According to r²SCAN+U+rVV10, CsTl2MoCl8 (P2/m) has a magnetic moment of 0.00 Bohr magnetons per atom.
At the r²SCAN+rVV10 level, Al$_{2}$Si$_{2}$O$_{5}$(OH)$_{4}$ (No. 9) shows a mean Bader atomic volume of aluminum of 3.2 Å3, a mean Bader atomic volume of hydrogen of 2.4 Å3, a mean Bader atomic volume of silicon of 2.7 Å3 and a mean Bader atomic volume of oxygen of 15.3 Å3.